Calculated properties

- Mg$_{2}$NiZn$_{2}$ in Ibam: r²SCAN cell volume per atom 16.1 A^3/atom